trigonal ordered Mg₀.₅Zn₀.₅O (#156) by GGA-PBEsol → isotropic shear modulus μ (Hill approximation) 43.16 GPa, isotropic Young's modulus in the Voigt–Reuss–Hill (VRH) scheme 116.8 GPa, total energy with respect to the P-4m2 structure -13.06 meV atom⁻¹, Poisson's ratio (Voigt–Reuss–Hill average) 0.353, longitudinal wave velocity of the polycrystalline aggregate 6.683 km/s
cubic MoRu₂Al (#225) by SevenNet-l3i5 (machine-learned potential) → isotropic shear modulus μ (Hill approximation) 63.54 GPa, isotropic Young's modulus in the Voigt–Reuss–Hill (VRH) scheme 175.9 GPa, elastic stiffness constant C11 306.8 GPa, elastic stiffness constant C12 226.6 GPa, elastic stiffness constant C44 86.50 GPa, Poisson's ratio (Voigt–Reuss–Hill average) 0.384
triclinic TaSbO₅ (#1), 67% unlike-species pairs, P1 ordering by SevenNet-l3i5 (machine-learned potential) → isotropic shear modulus μ (Hill approximation) 72.62 GPa, isotropic Young's modulus in the Voigt–Reuss–Hill (VRH) scheme 191.4 GPa, highest Γ-point phonon frequency of the simulation cell 946.6 cm-1, Poisson's ratio (Voigt–Reuss–Hill average) 0.318, longitudinal wave velocity of the polycrystalline aggregate 6.505 km/s, polycrystalline transverse sound velocity 3.360 km/s
tetragonal Bi₂OS₂ (#129) by PET-OMat-S+D3(BJ) (machine-learned potential) → isotropic shear modulus μ (Hill approximation) 27.58 GPa, isotropic Young's modulus in the Voigt–Reuss–Hill (VRH) scheme 72.78 GPa, elastic stiffness constant C11 135.9 GPa, elastic stiffness constant C12 81.91 GPa, elastic stiffness constant C13 38.80 GPa, elastic stiffness constant C33 70.92 GPa
trigonal ZrSSe (#156) by PBE+D3(BJ) → isotropic shear modulus μ (Hill approximation) 26.86 GPa, isotropic Young's modulus in the Voigt–Reuss–Hill (VRH) scheme 65.19 GPa, elastic stiffness constant C11 123.3 GPa, elastic stiffness constant C12 25.25 GPa, elastic stiffness constant C13 9.48 GPa
cubic ZrTe₂ (#205) by rVV10 → isotropic shear modulus μ (Hill approximation) 22.31 GPa, isotropic Young's modulus in the Voigt–Reuss–Hill (VRH) scheme 59.84 GPa, ΔE vs. 1T structure 265.7 meV atom⁻¹, Poisson's ratio (Voigt–Reuss–Hill average) 0.341, longitudinal wave velocity of the polycrystalline aggregate 3.882 km/s, polycrystalline transverse sound velocity 1.907 km/s
orthorhombic ordered ZnS₀.₈Se₀.₂ (#44) by SevenNet-0+D3(BJ) (machine-learned potential) → isotropic shear modulus μ (Hill approximation) 28.57 GPa, isotropic Young's modulus in the Voigt–Reuss–Hill (VRH) scheme 75.93 GPa, Poisson's ratio (Voigt–Reuss–Hill average) 0.329, longitudinal wave velocity of the polycrystalline aggregate 5.039 km/s, polycrystalline transverse sound velocity 2.545 km/s, Debye temperature from elastic wave velocities 312.4 K
B2 ScAl by MACE-MPA-0 (machine-learned potential) → isotropic shear modulus μ (Hill approximation) 54.35 GPa, isotropic Young's modulus in the Voigt–Reuss–Hill (VRH) scheme 134.4 GPa, elastic stiffness constant C11 122.4 GPa, elastic stiffness constant C12 66.51 GPa, elastic stiffness constant C44 84.65 GPa, Poisson's ratio (Voigt–Reuss–Hill average) 0.237